Calculated properties

Within HSE06, on r²SCAN+rVV10's cells, RbLiTe [P4/nmm, tetragonal] is found to have a pressure coefficient dE_g/dp of the HSE06 bandgap of 170 meV per GPa and a HSE06 band gap volume deformation potential of -3.54 eV.

Within HSE06, on r²SCAN's cells, HgPdF4 [P4/mbm, tetragonal] is found to have a pressure coefficient dE_g/dp of the HSE06 bandgap of 45 meV per GPa and a HSE06 band gap volume deformation potential of -4.11 eV.